chlorine-terminated rutile TiO2 (110) facet with 2.6 bridging and 2.6 singly coordinated Cl per nm², etch step *TiCl + *O + HF(g) + H2O(g) → *TiCl-F + *O-H + H2O(g) (HF splitting its H-F bond over TiCl and O, with H2O as the proton's relay), lateral cell area of 1.15 nm²
functional: r2SCAN+rVV10
remark: includes the strain of a crowded layer; sensitive to the slab's thickness
zero-point-energy correction to the reactant co-adsorption energy before reaction: 0.18 eV

β-Si3N4(0001) with surface group densities of 6.0 nm⁻² for NH2 and 6.0 nm⁻² for NH, etch step (*N)2SiF2 + HCl(g) + H2O(g) → (*N)SiClF2 + *NH + H2O(g) (HCl breaking the Si-N back bond, with H2O as the proton's relay; once the site has reacted with 1 HF; the site also has a dative bond to *NH2), periodic slab with a lateral area of 1.50 nm²
functional: r2SCAN+rVV10
remark: a lower adsorbed state, with the proton already passed, may exist
ZPVE correction to ΔE_coads of the two molecules in the pre-reaction state: 0.14 eV